Calculated properties

crystal, case, functional, remark, soft-mode frequency along the a axis [cm-1], polar soft-mode frequency ωSM along b [cm-1], soft-mode frequency along the c axis [cm-1], Δε_soft/ε_ion along a, fraction of the b-axis ionic permittivity due to the soft mode, c-axis soft-mode contribution normalized to the c-axis ionic dielectric constant
PbTiO₃ (perovskite), "Pm phase under (110) epitaxial strain of -2%, referred to pseudocubic axes a ≤ b", DFT (LDA), "the same calculation in r2SCAN+rVV10 missed its lab check; the cell is polar, so this may be a frozen ferroelectric's response; one mode may be slightly unstable; r2SCAN+rVV10 missed a lab check of how strain shifts anatase's soft mode", 74, 74, 72, 0.78, 0.68, 0.81